Computed values

We ran HSE06 hybrid DFT on Bi substituting for Te (site 1 of 3) in a sheet of V2Te3 (16.7% Bi) (remark: doubtful) and found that its work function φ is 4.60 eV. We ran DFT-LDA on the (100) surface of SrInP (Pnma) (14.8 Å film) and found that its work function φ is 3.96 eV. When the (11-20) surface of SrPtO3 (R-3) (5.5 Å film) is calculated with r2SCAN meta-GGA, the work function φ is 4.58 eV. When a (100)-oriented slab of C4 Mo1 W3 (film thickness ca. 7 Å, Miller–Bravais indices {11-20} in the underlying hexagonal lattice) is calculated with HSE06 hybrid DFT, the work function φ is 4.54 eV. We ran DFT (PBEsol) on Au4 Mg1 Y1 Zn2(11-20) (R-3m, #166) (film thickness 4.5 Å) and found that its work function φ is 4.11 eV. When Ga1 Te1 Y2(0 0 1) (Cmcm, #63) (film thickness 10.3 Å) is calculated with MS-PBEl, the work function φ is 2.89 eV. When La2 O2 Sb1(1 0 1) (I4/mmm, #139) (film thickness 7.7 Å) is calculated with vdW-DF-cx (remark: doubtful: the cells may differ in a second way, such as a distortion that only some of them made, so their differences needn't come from the stated change), the work function φ is 1.35 eV. When a (001)-oriented slab of rhenium ditelluride (ReTe2) (~13 Å thick, outermost Te replaced by Se) is calculated with r²SCAN+rVV10, the work function φ is 5.01 eV.